First-principles data

monoclinic Y6Sb3AsSe2 [C2] was studied in PET-OMat-S (machine-learned potential), where its polycrystalline transverse sound velocity equals 2.588 km s⁻¹ and its Debye temperature derived from elastic moduli equals 284.8 K. Within EAM (force field), CoCuNi2 [P2/m] is found to have a polycrystalline transverse sound velocity of 2.911 km s⁻¹ and a Debye temperature derived from elastic moduli of 433.3 K. monoclinic Cs2AuAlH6 [Cm] was studied in GGA-PBEsol, where its polycrystalline transverse sound velocity equals 1.033 km s⁻¹ and its Debye temperature derived from elastic moduli equals 127.6 K. Within GGA-PBEsol, Zr3ScAu4 [I4mm] is found to have a polycrystalline transverse sound velocity of 2.202 km s⁻¹ and a Debye temperature derived from elastic moduli of 273.5 K. Within r2SCAN meta-GGA, GaAlPN [Pmm2] is found to have a polycrystalline transverse sound velocity of 4.365 km s⁻¹ and a Debye temperature derived from elastic moduli of 583.9 K. Within GGA-PBEsol, monoclinic TlMgAlI2Br4 [C2] is found to have a polycrystalline transverse sound velocity of 1.224 km s⁻¹ and a Debye temperature derived from elastic moduli of 127.4 K. Within r2SCAN meta-GGA, trigonal EuLaPd2Sb2 [P-3m1] is found to have a polycrystalline transverse sound velocity of 1.883 km s⁻¹ and a Debye temperature derived from elastic moduli of 213.1 K. WNiPd3 [Cm] was studied in SevenNet-0 (machine-learned potential), where its polycrystalline transverse sound velocity equals 1.826 km s⁻¹ and its Debye temperature derived from elastic moduli equals 253.0 K. Within GGA-PBEsol, triclinic CdAl2SeTe3 [P1] is found to have a polycrystalline transverse sound velocity of 1.882 km s⁻¹ and a Debye temperature derived from elastic moduli of 200.3 K. rhombohedral MgZnTiSnO6 [R3] was studied in GGA-PBEsol, where its polycrystalline transverse sound velocity equals 3.359 km s⁻¹ and its Debye temperature derived from elastic moduli equals 506.2 K. orthorhombic Mn3FeNi2Ge2 [Fmmm] was studied in MACE-MPA-0 (machine-learned potential), where its polycrystalline transverse sound velocity equals 2.843 km s⁻¹ and its Debye temperature derived from elastic moduli equals 408.0 K. monoclinic SrCa2Zn2P4 [C2/m] was studied in GGA-PBEsol, where its polycrystalline transverse sound velocity equals 3.266 km s⁻¹ and its Debye temperature derived from elastic moduli equals 393.5 K.